r2SCAN predicts that BeNiP in F$\bar{4}$3m, no. 216 has an electrical resistivity at 300 K of 18.9 μΩ-cm.